We ran DFT-HSE06 on Cs3PS3 (R3m) and found that its calculated band gap is 3.3 eV.

We ran DFT (LDA) on KRbCdFCl3 (Imm2) and found that its calculated band gap is 3.3 eV.